Calculated properties

[Cu(Me-amd)]2 + CH3CH(CH3)OH thermal ALD process for Cu on Cu(111), doses: 10 Pa for 2 s then 100 Pa for 10 s, with 5 s purges, Me-amd: N,N'-dimethylacetamidinate by a mean-field microkinetic model on rev-vdW-DF2 (worse than guessing on published processes) (remark: this model missed its lab check; the precursor already loosens a ligand as it lands; the model has no sink for the precursor's carbon, so any that stays limits growth; no growth of Cu; that may be false, as this functional puts deposition too far uphill) → net Cu GPC at 100 °C 0.060 atoms/nm²